Computed values

* orthorhombic TiW (Cmmm, orthorhombic): DFT (PBE) (remark: without LO-TO splitting) highest zone-center phonon 231 cm-1
* hcp Re (P63/mmc): DFT (PBE) (remark: without LO-TO splitting) highest zone-center phonon 115 cm-1
* rhombohedral ordered AlP0.75As0.25 (R3m, rhombohedral): PBE+D3(BJ) (remark: without LO-TO splitting) highest zone-center phonon 467 cm-1
* cubic ordered Si0.5Sn0.5 (Fm-3m, cubic), +0.75% biaxial strain in the (001) plane: GFN1-xTB (tight binding) (remark: without LO-TO splitting) highest zone-center phonon 313 cm-1